compound; symmetry; system; functional; result
GeNZr3; No. 63; Mo_Zr (14-fold site), 1 in 18; HISS; D(E) averaged from about 0.4 eV below to about 0.4 eV above E_F 0.320 states/eV per atom
Al2CoPt; No. 123; -; r2SCAN meta-GGA; atomic volume 12.9 Å^3/atom
Ag4Ga5Zn2; No. 12; (001) surface plane, 12.6 Å film; DFT-LDA; electron work function 4.68 eV
Ni3Si; Pm-3m; Pd substituting for Ni, 1 in 24; DFT (PBEsol); D(E) averaged from about 0.4 eV below to about 0.4 eV above E_F 0.626 states/eV per atom